Task: estimate the r²SCAN result for InGaZnO4 (R3m) doped with tin to 7.7×10²⁰ atoms/cm³ (6.25% of the zinc sites) (crystal with separate Ga and Zn layers, neutral dopants in a periodic supercell, undoped r2SCAN lattice parameters, without SOC) (remark: not checked against measurements).
Answer: height of the Fermi level above the conduction band bottom in the undoped crystal with the same free-electron density and a uniform neutralising background 1.423 eV

Q: What does r²SCAN give for anatase TiO2 (I41/amd) with H on 1.56% of the O sites (9.1×10²⁰ cm⁻³) (periodic array of neutral dopants, at the undoped r2SCAN lattice, no spin-orbit coupling) (remark: not checked against measurements)?
A: The Fermi energy E_F above the conduction-band minimum (CBM) is 0.302 eV.